Formula, Symmetry, Case, Functional, Remark, Result
the reaction CH2NH* → CH2N* + H* on Si-terminated ZrSi2(021) (axes c < a < b), -, -, harmonic transition-state theory on optB88-vdW//rev-vdW-DF2, the same calculation in rev-vdW-DF2 missed its lab check on barriers, "log10 of the forward rate coefficient in s⁻¹ at 200 °C 2.8; log10 of the forward rate coefficient in s⁻¹ at 300 °C 4.7; log10 of the forward rate coefficient in s⁻¹ at 400 °C 6.0; log10 of the reverse rate coefficient in s⁻¹ per surface site at 300 °C, for unit coverages of the reacting species -0.4; log10 of the reactive sticking coefficient at 300 °C 0.0"
chromium–molybdenum neutral-atom pair in isolation, -, "lowest electronic state found, relative to the separate atoms", scalar-relativistic PBE0, not checked against measurements, energy relative to the separated atoms at R = 2 Å -0.883 eV
amorphous InGaZnO4 of low density (4.75 g/cm³), -, "O atom (bonded to 2 In and 1 Zn; 3.56 Å from the defect) at interstitial H (charge +1; as a hydroxyl; nearest metals In at 2.6 Å, In at 2.6 Å, In at 3.0 Å, Ga at 3.0 Å and Zn at 3.3 Å)", LAK on r²SCAN geometries, such values missed their lab check; a learned potential made the glass, ¹⁷O quadrupolar coupling constant C_Q 4.40 MHz
Ru(0001) + (2×2)-O_hcp at θ = 1/4, -, "reaction H2 → H* + H* (on the surface's metal atoms), 1.01 nm² cell", r²SCAN+rVV10, -, "H-H distance at the transition state, for a bond that the reaction breaks 1.23 Å; lower limit of the transition-state imaginary frequency 755 1/cm; ZPE contribution to the energy of the transition state measured from the separated reactants 0.03 eV"
amorphous HfO2 with 6.7 OH per nm², -, "N atom (in C8H25N4Zr; bonded to 2 C and Zr; one of 2 alike) of reacted Zr(NMe2)4 (turned into C8H25N4Zr (with H from the slab, on Hf and O)), coverage 0.84 per nm²", HSE06 ΔSCF on r²SCAN+rVV10 geometries, "its lab check passed, but had no case like this; one small patch, and a learned potential made the glass; other products may be lower", "N 1s core ionization energy (relative to the vacuum level of the surface with no adsorbate, calibrated using one experimental peak) 402.48 eV"
α-quartz SiO2, P3221, "S on O's site, charge 0", r2SCAN, -, mean Bader charge per atom for 2 Si atoms lying 2.1 Å from the defect center 3.12 e; Bader charge of one O atom 2.8 Å from the defect center -1.62 e; mean Bader charge per atom for 2 O atoms lying 2.9 Å from the defect center -1.62 e; mean Bader charge per atom for 6 O atoms lying 3.1 Å from the defect center -1.62 e; Bader charge of one O atom 3.2 Å from the defect center -1.62 e; Bader charge of one Si atom 3.2 Å from the defect center 3.23 e
Si, -, "Cr_Si center, charge 0, spin 1, about Td symmetry, nucleus: Si with 4 Si at 2.35 to 2.36 Å, 5.95 Å from the atom with the most spin, mean of 12 alike", r²SCAN on HSE06 geometries, may be spin-contaminated, net spin within the atom's Voronoi cell -0.013 electrons
Mo, Im-3m, "substitutional Rh (Mo site) at the 1/2⟨111⟩ dislocation of edge character, Burgers vector 1/2⟨111⟩, line along ⟨112⟩, glide plane (110), one defect per 7.7 Å of line", PBEsol, the same calculation in r2SCAN missed its lab check in other metals, "segregation energy to the dislocation, sign chosen so that positive means attraction 1.09 eV"
cleavage of the Si–H bond in Si(SiH3)2(OH)-H (Si cluster model) by aqueous HF2⁻, -, "3 further explicit waters, etchant at 1 mol/L, associative path", LC-ωPBE-D3(BJ)/SMD//B3LYP-D4, this method missed its lab check; the change with temperature is unreliable, "log10 k (Eyring, per bond, k in s⁻¹, 80 °C, 1 M etchant) 2.5"
the aqueous cleavage of the Si-Si bond of Si(SiH3)(CH3)(OH)-SiH3 (a cluster model of silicon with carbon) by HF, -, "3 further explicit waters, etchant at 1 mol/L, an alternative to the lowest path found, direct path with no adduct", ωB97M-V/SMD//B3LYP-D4, this method missed its lab check, Gibbs free energy barrier at 25 °C (largest rise from the reactants or any preceding minimum) 89.2 kJ/mol
bare tungsten(110), -, "imidazole adsorbed, 1.13 nm² cell", RPBE//r²SCAN+rVV10, not checked against measurements, "energy of molecular adsorption, with negative values meaning bound -1.04 eV"
β-Si3N4(0001) with 6.0 OH and 6.0 NH per nm², -, "reaction MoF6 → MoF5* + F* (opening one of the surface's Si-N bonds), 1.50 nm² cell, gas at 10 Pa", transition-state theory on optB88-vdW//r²SCAN+rVV10, r2SCAN+rVV10 missed its lab check on sticking probabilities; a lower path may exist; includes a surface proton's move; other bonds change too; the slab has a lower form; with estimated vibrations, log10(k/s⁻¹) from the adsorbed state at 250 °C -13.5